Calculated properties

Task: estimate the PBEsol result for Mn2FeCo (Amm2) (+0.5% biaxial strain in the (001) plane).
Answer: volume per atom 10.1 Å3/atom